Calculated properties

At the PBEsol level, monoclinic Si$_6$Sn$_5$Ge (Cm) shows a SiGe–SiSn mixing energy (Cm endmembers as reference) of -7.604 meV/atom.